Simulation summary

Crystal; Space group; System; Functional; Remark; Result
Mo₃VO₈; Pmm2; -; r2SCAN; doubtful; net magnetic moment μ 0.21 Bohr magnetons per atom
Si2H2Cl4; P21/c; -; rVV10; -; atomic volume 22.3 A^3/atom
Ti₃Ru; Fm-3m; P = 7.5 GPa; SCAN; -; "electronic density of states near the Fermi level (within about 0.2 eV) 0.771 states/eV per atom; Fermi-surface average of vF 4.088 10⁵ m/s; degree of spin polarisation around EF -10.93 %; highest spin moment of any atom 1.356 Bohr magnetons"
IrNi₃Ag₄; R3m; -; PET-OMat-S (machine-learned potential); -; formation enthalpy 0.25 eV per atom
In₅BP₂As₄; P4mm; -; PBEsol; doubtful; electronic density of states near the Fermi level (within about 0.4 eV) 0.390 states/eV per atom
MnH₂; I4/mmm; P = 10 GPa; SevenNet-l3i5 (machine-learned potential); not the ground state; atomic volume 5.8 A^3/atom
PtNi8; I4/mmm; -; PBEsol; -; net magnetic moment μ 0.61 Bohr magnetons per atom
LaNiO₆Cl; P312; -; HISS; not the ground state; "single-crystal elastic constant C44 64.77 GPa; highest spin moment of any atom 1.738 Bohr magnetons; Hill-averaged Poisson ratio 0.325; isotropic aggregate VP 6.833 km/s; polycrystalline shear wave velocity 3.481 km/s; Debye temperature (elastic) 512.7 K"